DFT results

We ran r²SCAN on the Bi_Sn defect (site 2 of 2) in CaSn4Se5 [Immm] (1-in-12 replacement) and found that its lattice constant a is 4.307 Å, its cell length b is 6.019 Å, its c lattice constant is 21.12 Å, its average nearest-neighbor distance at the 6-coordinate dopant site is 2.995 Å and its atomic volume change ΔΩ/Ω_0 is 0.337 %. We ran r²SCAN on Cu2RhSe4 [P2/m] and found that its lattice constant a is 5.985 Å, its cell length b is 3.839 Å and its c lattice constant is 6.359 Å. When Ge substituting for C (site 3 of 8) in Ti3Si5C8 [Pm] (1 in 16) is calculated with r²SCAN, the lattice constant a is 5.544 Å, the cell length b is 3.196 Å, the c lattice constant is 10.68 Å, the average nearest-neighbor distance at the 4-coordinate dopant site is 2.291 Å and the atomic volume change ΔΩ/Ω_0 is 4.093 %. We ran r²SCAN on the As_Se defect (site 3 of 3) in a sheet of ordered ZrS0.5Se1.5 (1-in-18 replacement) and found that its lattice constant a is 3.766 Å, its cell length b is 6.521 Å, its z_max − z_min of the atomic positions is 3.203 Å, its average nearest-neighbor distance at the 3-coordinate dopant site is 2.667 Å and its relative change in area per atom is -0.773 %.